Substitutional Te in cubic C (carbon) (Fd-3m, cubic) (off-site Te, q = -1, total spin moment 1 μ_B) was studied in PBEsol (remark: from a small supercell, whose images affect the defect strongly), where its distance from Te to C (the 5th to 6th nearest C among the neighbors of Te and of its starting site) equals 2.17 Å, its stretching force constant between Te and C (the 5th to 6th nearest C among the neighbors of Te and of its starting site) equals 7.8 eV/Å², its distance from Te to C (the 7th nearest C among the neighbors of Te and of its starting site) equals 2.29 Å and its stretching force constant between Te and C (the 7th nearest C among the neighbors of Te and of its starting site) equals 12.2 eV/Å².